Relaxed structures from a DFT study of EtCpH adsorbed on Rh(100)

They can include metastable forms and reference structures, such as a clean host or a free molecule. Learned potentials proposed many of the starting structures, and made any amorphous part.

A slab (C7H10Rh80), relaxed in rev-vdW-DF2 with the first 48 atoms held:
97
Lattice="10.7803 0 0 0 10.7803 0 0 0 25" pbc="T T F"
Rh 0 0 6
Rh 2.695 0 6
Rh 5.39 0 6
Rh 8.085 0 6
Rh 0 2.695 6
Rh 2.695 2.695 6
Rh 5.39 2.695 6
Rh 8.085 2.695 6
Rh 0 5.39 6
Rh 2.695 5.39 6
Rh 5.39 5.39 6
Rh 8.085 5.39 6
Rh 0 8.085 6
Rh 2.695 8.085 6
Rh 5.39 8.085 6
Rh 8.085 8.085 6
Rh 1.347 1.347 7.906
Rh 4.043 1.347 7.906
Rh 6.738 1.347 7.906
Rh 9.433 1.347 7.906
Rh 1.347 4.043 7.906
Rh 4.043 4.043 7.906
Rh 6.738 4.043 7.906
Rh 9.433 4.043 7.906
Rh 1.347 6.738 7.906
Rh 4.043 6.738 7.906
Rh 6.738 6.738 7.906
Rh 9.433 6.738 7.906
Rh 1.347 9.433 7.906
Rh 4.043 9.433 7.906
Rh 6.738 9.433 7.906
Rh 9.433 9.433 7.906
Rh 0 0 9.811
Rh 2.695 0 9.811
Rh 5.39 0 9.811
Rh 8.085 0 9.811
Rh 0 2.695 9.811
Rh 2.695 2.695 9.811
Rh 5.39 2.695 9.811
Rh 8.085 2.695 9.811
Rh 0 5.39 9.811
Rh 2.695 5.39 9.811
Rh 5.39 5.39 9.811
Rh 8.085 5.39 9.811
Rh 0 8.085 9.811
Rh 2.695 8.085 9.811
Rh 5.39 8.085 9.811
Rh 8.085 8.085 9.811
Rh 1.353 1.35 11.729
Rh 4.044 1.345 11.74
Rh 9.434 1.349 11.738
Rh 6.734 1.353 11.733
Rh 1.348 4.043 11.727
Rh 4.042 4.04 11.73
Rh 6.736 4.041 11.73
Rh 9.433 4.044 11.732
Rh 1.352 6.736 11.729
Rh 4.044 6.739 11.738
Rh 6.735 6.73 11.732
Rh 9.433 6.74 11.743
Rh 1.346 9.433 11.735
Rh 4.042 9.433 11.741
Rh 6.741 9.431 11.726
Rh 9.43 9.434 11.753
Rh 0.015 0.008 13.554
Rh 2.688 0.001 13.556
Rh 8.074 0.015 13.601
Rh 0.002 2.694 13.555
Rh 2.697 2.694 13.556
Rh 5.386 2.702 13.555
Rh 8.089 2.702 13.551
Rh 0.006 5.387 13.554
Rh 2.697 5.391 13.556
Rh 5.38 5.379 13.55
Rh 8.083 5.377 13.556
Rh 0.015 8.084 13.555
Rh 2.689 8.082 13.556
Rh 5.422 8.09 13.602
Rh 8.08 8.067 13.617
Rh 5.418 10.756 13.606
C 6.192 8.621 15.541
C 6.132 10.101 15.536
C 7.517 10.603 15.638
C 7.611 8.207 15.703
H 7.461 6.056 15.866
H 9.97 6.615 15.855
H 9.423 9.488 15.934
H 7.657 0.817 16.08
H 5.414 8.059 16.084
H 5.316 10.604 16.079
C 8.352 9.455 16.19
C 7.888 6.909 16.442
C 9.352 6.636 16.774
H 9.464 5.662 17.27
H 8.293 9.481 17.306
H 7.304 6.934 17.387
H 9.771 7.407 17.438

A slab (C7H10Rh80), relaxed in rev-vdW-DF2 with the first 48 atoms held:
97
Lattice="10.7803 0 0 0 10.7803 0 0 0 25" pbc="T T F"
Rh 0 0 6
Rh 2.695 0 6
Rh 5.39 0 6
Rh 8.085 0 6
Rh 0 2.695 6
Rh 2.695 2.695 6
Rh 5.39 2.695 6
Rh 8.085 2.695 6
Rh 0 5.39 6
Rh 2.695 5.39 6
Rh 5.39 5.39 6
Rh 8.085 5.39 6
Rh 0 8.085 6
Rh 2.695 8.085 6
Rh 5.39 8.085 6
Rh 8.085 8.085 6
Rh 1.347 1.347 7.906
Rh 4.043 1.347 7.906
Rh 6.738 1.347 7.906
Rh 9.433 1.347 7.906
Rh 1.347 4.043 7.906
Rh 4.043 4.043 7.906
Rh 6.738 4.043 7.906
Rh 9.433 4.043 7.906
Rh 1.347 6.738 7.906
Rh 4.043 6.738 7.906
Rh 6.738 6.738 7.906
Rh 9.433 6.738 7.906
Rh 1.347 9.433 7.906
Rh 4.043 9.433 7.906
Rh 6.738 9.433 7.906
Rh 9.433 9.433 7.906
Rh 0 0 9.811
Rh 2.695 0 9.811
Rh 5.39 0 9.811
Rh 8.085 0 9.811
Rh 0 2.695 9.811
Rh 2.695 2.695 9.811
Rh 5.39 2.695 9.811
Rh 8.085 2.695 9.811
Rh 0 5.39 9.811
Rh 2.695 5.39 9.811
Rh 5.39 5.39 9.811
Rh 8.085 5.39 9.811
Rh 0 8.085 9.811
Rh 2.695 8.085 9.811
Rh 5.39 8.085 9.811
Rh 8.085 8.085 9.811
Rh 1.348 1.347 11.724
Rh 4.039 1.349 11.722
Rh 6.74 1.349 11.725
Rh 9.434 1.348 11.726
Rh 1.349 4.041 11.727
Rh 4.053 4.048 11.732
Rh 6.735 4.041 11.733
Rh 9.421 4.059 11.745
Rh 1.35 6.738 11.732
Rh 4.056 6.738 11.735
Rh 9.43 6.739 11.746
Rh 1.349 9.434 11.727
Rh 4.052 9.428 11.73
Rh 6.737 9.434 11.733
Rh 9.421 9.417 11.748
Rh 6.741 6.738 11.756
Rh 5.384 0.018 13.546
Rh 8.078 0.014 13.545
Rh 5.387 2.678 13.549
Rh 8.086 2.686 13.545
Rh 0.025 5.381 13.547
Rh 2.697 5.39 13.55
Rh 0.027 8.086 13.547
Rh 2.698 8.087 13.55
Rh 0.006 0.009 13.554
Rh 2.697 0 13.554
Rh 0.002 2.692 13.551
Rh 2.694 2.694 13.554
Rh 5.353 5.361 13.592
Rh 5.355 8.119 13.592
Rh 8.13 5.362 13.672
Rh 8.135 8.121 13.689
C 6.824 6.016 15.388
C 6.831 7.496 15.39
H 5.91 5.447 15.676
H 5.92 8.066 15.685
C 8.141 5.553 15.766
C 8.144 7.965 15.81
H 10.278 9.847 15.81
H 9.992 6.747 15.952
H 7.748 10.065 16.057
H 8.287 4.571 16.224
C 8.935 6.743 16.276
C 8.317 9.262 16.567
C 9.764 9.697 16.783
H 10.341 8.947 17.344
H 9.81 10.648 17.331
H 8.946 6.727 17.389
H 7.833 9.13 17.557

A slab (C7H10Rh80), relaxed in rev-vdW-DF2 with the first 48 atoms held:
97
Lattice="10.7803 0 0 0 10.7803 0 0 0 25" pbc="T T F"
Rh 0 0 6
Rh 2.695 0 6
Rh 5.39 0 6
Rh 8.085 0 6
Rh 0 2.695 6
Rh 2.695 2.695 6
Rh 5.39 2.695 6
Rh 8.085 2.695 6
Rh 0 5.39 6
Rh 2.695 5.39 6
Rh 5.39 5.39 6
Rh 8.085 5.39 6
Rh 0 8.085 6
Rh 2.695 8.085 6
Rh 5.39 8.085 6
Rh 8.085 8.085 6
Rh 1.347 1.347 7.906
Rh 4.043 1.347 7.906
Rh 6.738 1.347 7.906
Rh 9.433 1.347 7.906
Rh 1.347 4.043 7.906
Rh 4.043 4.043 7.906
Rh 6.738 4.043 7.906
Rh 9.433 4.043 7.906
Rh 1.347 6.738 7.906
Rh 4.043 6.738 7.906
Rh 6.738 6.738 7.906
Rh 9.433 6.738 7.906
Rh 1.347 9.433 7.906
Rh 4.043 9.433 7.906
Rh 6.738 9.433 7.906
Rh 9.433 9.433 7.906
Rh 0 0 9.811
Rh 2.695 0 9.811
Rh 5.39 0 9.811
Rh 8.085 0 9.811
Rh 0 2.695 9.811
Rh 2.695 2.695 9.811
Rh 5.39 2.695 9.811
Rh 8.085 2.695 9.811
Rh 0 5.39 9.811
Rh 2.695 5.39 9.811
Rh 5.39 5.39 9.811
Rh 8.085 5.39 9.811
Rh 0 8.085 9.811
Rh 2.695 8.085 9.811
Rh 5.39 8.085 9.811
Rh 8.085 8.085 9.811
Rh 4.03 1.348 11.735
Rh 6.734 1.347 11.732
Rh 9.434 1.348 11.745
Rh 1.349 4.045 11.733
Rh 4.033 4.038 11.73
Rh 6.736 4.045 11.726
Rh 9.444 4.028 11.745
Rh 1.343 6.737 11.728
Rh 4.045 6.739 11.722
Rh 6.735 6.739 11.723
Rh 9.431 6.738 11.727
Rh 1.349 9.43 11.733
Rh 4.032 9.438 11.732
Rh 6.736 9.432 11.728
Rh 9.444 9.45 11.746
Rh 1.345 1.346 11.755
Rh 5.388 2.697 13.55
Rh 8.061 2.705 13.548
Rh 2.703 5.407 13.547
Rh 8.077 5.396 13.549
Rh -0.001 8.079 13.546
Rh 2.697 8.068 13.55
Rh 8.059 10.773 13.548
Rh 5.387 0 13.55
Rh 2.732 2.727 13.593
Rh 0 5.404 13.554
Rh 5.39 5.391 13.553
Rh 5.39 8.085 13.554
Rh 8.083 8.079 13.551
Rh 2.729 10.75 13.59
Rh 10.736 2.725 13.672
Rh 10.735 10.754 13.676
C 1.245 0.632 15.403
C 1.261 2.111 15.391
H 2.147 0.05 15.695
H 2.18 2.672 15.679
C 10.697 0.192 15.769
C 10.731 2.602 15.788
H 8.863 1.428 15.911
H 0.247 4.732 15.881
H 10.531 9.998 16.235
C 9.915 1.399 16.256
C 10.533 3.932 16.476
H 9.457 4.176 16.486
H 9.88 1.387 17.366
H 1.405 3.767 17.9
C 0.322 3.963 17.903
H 0.158 4.951 18.356
H 10.621 3.213 18.547

A slab (C7H10Rh80), relaxed in rev-vdW-DF2 with the first 48 atoms held:
97
Lattice="10.7803 0 0 0 10.7803 0 0 0 25" pbc="T T F"
Rh 0 0 6
Rh 2.695 0 6
Rh 5.39 0 6
Rh 8.085 0 6
Rh 0 2.695 6
Rh 2.695 2.695 6
Rh 5.39 2.695 6
Rh 8.085 2.695 6
Rh 0 5.39 6
Rh 2.695 5.39 6
Rh 5.39 5.39 6
Rh 8.085 5.39 6
Rh 0 8.085 6
Rh 2.695 8.085 6
Rh 5.39 8.085 6
Rh 8.085 8.085 6
Rh 1.347 1.347 7.906
Rh 4.043 1.347 7.906
Rh 6.738 1.347 7.906
Rh 9.433 1.347 7.906
Rh 1.347 4.043 7.906
Rh 4.043 4.043 7.906
Rh 6.738 4.043 7.906
Rh 9.433 4.043 7.906
Rh 1.347 6.738 7.906
Rh 4.043 6.738 7.906
Rh 6.738 6.738 7.906
Rh 9.433 6.738 7.906
Rh 1.347 9.433 7.906
Rh 4.043 9.433 7.906
Rh 6.738 9.433 7.906
Rh 9.433 9.433 7.906
Rh 0 0 9.811
Rh 2.695 0 9.811
Rh 5.39 0 9.811
Rh 8.085 0 9.811
Rh 0 2.695 9.811
Rh 2.695 2.695 9.811
Rh 5.39 2.695 9.811
Rh 8.085 2.695 9.811
Rh 0 5.39 9.811
Rh 2.695 5.39 9.811
Rh 5.39 5.39 9.811
Rh 8.085 5.39 9.811
Rh 0 8.085 9.811
Rh 2.695 8.085 9.811
Rh 5.39 8.085 9.811
Rh 8.085 8.085 9.811
Rh 1.349 1.347 11.743
Rh 6.74 1.349 11.738
Rh 9.434 1.348 11.732
Rh 1.345 4.048 11.729
Rh 4.042 4.042 11.735
Rh 6.74 4.049 11.729
Rh 9.433 4.043 11.727
Rh 1.349 6.74 11.738
Rh 4.043 6.738 11.741
Rh 6.735 6.739 11.74
Rh 9.43 6.737 11.73
Rh 1.34 9.431 11.732
Rh 4.041 9.436 11.727
Rh 6.743 9.429 11.733
Rh 9.432 9.431 11.73
Rh 4.044 1.345 11.753
Rh 8.092 0.004 13.551
Rh 2.694 2.711 13.555
Rh 5.399 2.711 13.554
Rh 8.084 2.697 13.555
Rh 10.777 2.701 13.554
Rh 0.001 5.393 13.556
Rh 2.692 5.385 13.556
Rh 5.391 5.384 13.556
Rh 8.084 5.392 13.556
Rh 2.699 8.118 13.603
Rh 5.365 8.114 13.607
Rh 8.092 8.081 13.555
Rh 10.769 8.075 13.551
Rh 2.678 10.777 13.617
Rh 5.406 10.769 13.6
Rh 10.767 10.778 13.556
C 4.705 8.83 15.536
C 3.225 8.899 15.542
C 5.215 10.212 15.637
C 2.819 10.32 15.704
H 4.111 1.345 15.933
H 1.248 1.912 15.851
H 0.667 10.188 15.867
H 5.202 8.011 16.079
H 2.658 8.124 16.084
H 6.211 10.346 16.078
C 4.073 0.274 16.189
C 1.524 10.608 16.443
C 1.264 1.295 16.772
H 4.099 0.215 17.305
H 0.29 1.417 17.268
H 2.038 1.709 17.436
H 1.544 10.026 17.389

A slab (C7H10Rh80), relaxed in rev-vdW-DF2 with the first 48 atoms held:
97
Lattice="10.7803 0 0 0 10.7803 0 0 0 25" pbc="T T F"
Rh 0 0 6
Rh 2.695 0 6
Rh 5.39 0 6
Rh 8.085 0 6
Rh 0 2.695 6
Rh 2.695 2.695 6
Rh 5.39 2.695 6
Rh 8.085 2.695 6
Rh 0 5.39 6
Rh 2.695 5.39 6
Rh 5.39 5.39 6
Rh 8.085 5.39 6
Rh 0 8.085 6
Rh 2.695 8.085 6
Rh 5.39 8.085 6
Rh 8.085 8.085 6
Rh 1.347 1.347 7.906
Rh 4.043 1.347 7.906
Rh 6.738 1.347 7.906
Rh 9.433 1.347 7.906
Rh 1.347 4.043 7.906
Rh 4.043 4.043 7.906
Rh 6.738 4.043 7.906
Rh 9.433 4.043 7.906
Rh 1.347 6.738 7.906
Rh 4.043 6.738 7.906
Rh 6.738 6.738 7.906
Rh 9.433 6.738 7.906
Rh 1.347 9.433 7.906
Rh 4.043 9.433 7.906
Rh 6.738 9.433 7.906
Rh 9.433 9.433 7.906
Rh 0 0 9.811
Rh 2.695 0 9.811
Rh 5.39 0 9.811
Rh 8.085 0 9.811
Rh 0 2.695 9.811
Rh 2.695 2.695 9.811
Rh 5.39 2.695 9.811
Rh 8.085 2.695 9.811
Rh 0 5.39 9.811
Rh 2.695 5.39 9.811
Rh 5.39 5.39 9.811
Rh 8.085 5.39 9.811
Rh 0 8.085 9.811
Rh 2.695 8.085 9.811
Rh 5.39 8.085 9.811
Rh 8.085 8.085 9.811
Rh 4.042 1.349 11.726
Rh 6.739 1.345 11.736
Rh 9.433 1.348 11.733
Rh 1.348 1.351 11.729
Rh 1.346 4.046 11.74
Rh 4.037 4.041 11.73
Rh 6.736 4.04 11.739
Rh 9.436 4.037 11.734
Rh 1.349 6.737 11.74
Rh 4.044 6.737 11.735
Rh 9.431 6.738 11.725
Rh 1.347 9.433 11.737
Rh 4.039 9.435 11.728
Rh 6.738 9.432 11.741
Rh 9.436 9.442 11.731
Rh 6.74 6.736 11.752
Rh 0.014 0.012 13.55
Rh 2.695 -0.001 13.554
Rh 5.381 -0.001 13.553
Rh 8.082 0.015 13.569
Rh 0.005 2.689 13.556
Rh 2.693 2.697 13.556
Rh 5.388 2.694 13.556
Rh 8.082 2.692 13.552
Rh 2.702 5.389 13.557
Rh 5.375 5.384 13.555
Rh 8.096 5.378 13.604
Rh 10.751 5.415 13.61
Rh 2.703 8.088 13.555
Rh 5.376 8.092 13.554
Rh 8.096 8.101 13.604
Rh 10.753 8.08 13.595
C 10.037 6.071 15.541
C 10.015 7.552 15.544
C 8.639 5.602 15.642
C 8.607 7.998 15.682
H 8.719 10.16 15.707
H 6.759 6.778 15.904
H 8.475 4.617 16.095
H 0.058 5.547 16.085
H 0.033 8.093 16.076
C 7.827 6.777 16.175
C 8.296 9.332 16.332
H 7.203 9.479 16.344
H 7.871 6.756 17.29
H 9.957 9.435 17.758
C 8.86 9.489 17.753
H 8.567 10.463 18.171
H 8.475 8.705 18.423
